We ran HSE06 on the (110) facet of AcOH (F-43m, no. 216) (10.3 Å film) and found that its calculated band gap is 3.95 eV.

When Si-site Pd in ringwoodite (magnesium orthosilicate) (1 in 8) is calculated with r2SCAN+rVV10, the net spin magnetisation per cell is 4 μB and the maximum local spin moment is 1.699 μB.

We ran r2SCAN on the (11-20) facet of CuPd2Mg6 (P-3m1, no. 164) (9.1 Å film) and found that its work function is 3.92 eV.

We ran HSE06 on the (10-10) facet of Mo2VCsO8 (P-3m1, no. 164) (9.8 Å film) and found that its IP is 6.00 eV.